{"formula": "the eighth transition state in the aqueous cleavage of the Si-N bond of Si(NH2)3-N(SiH3)2 (a cluster model of silicon nitride) by HF with H3PO4", "case": "3 further explicit waters, etchant at 1 mol/L, its parts already together, associative path; at this point: Si-F forms", "xc": "B3LYP-D4/C-PCM", "Si-N distance (bond to the leaving group) [Å]": 1.741, "magnitude of the imaginary frequency [cm-1]": 110, "Si-F distance (forming bond) [Å]": 2.619, "angle between the forming bond and the bond to the leaving group [degrees]": 168}
{"formula": "gaseous BCl2(OiPr)", "case": "name: dichloro(isopropoxy)borane", "xc": "binary-encounter-Bethe (BEB) theory on G0W0 levels//ωB97X-D3(BJ)", "remark": "not checked against measurements", "total electron-impact ionization cross section at 100 eV [Å²]": 17.7, "total electron-impact ionization cross section at 200 eV [Å²]": 14.1, "total electron-impact ionization cross section at 500 eV [Å²]": 8.23, "total electron-impact ionization cross section at 1000 eV [Å²]": 4.98}
{"formula": "S diffusion along the Σ7 (21-30)[0001] symmetric tilt grain boundary in hcp Ru", "xc": "RPBE", "remark": "the same calculation in r2SCAN missed its lab check", "energy of the substitutional S above the most stable state of S there [eV]": 0.00, "energy of the pair of substitutional S and a vacancy on Ru sites above the most stable state of S there [eV]": 0.71, "energy of the S interstitial or interstitialcy above the most stable state of S there [eV]": 0.13}
{"formula": "bilayer of GaSe-type Ga2SSe (S-Ga-Ga-Se from the bottom) on SnS2 midway between AbC AbbA and AbC BccB stacking", "case": "stacking notation starts at the bottom, capitals mark anions, common in-plane lattice imposed on the layers", "xc": "DFT-LDA", "remark": "not checked against measurements", "energy relative to AbC AbbA stacking [meV per unit cell]": 18.68, "interlayer spacing between the facing atomic planes [Å]": 3.044, "electrostatic potential step (vacuum above minus below) [mV]": 274.5}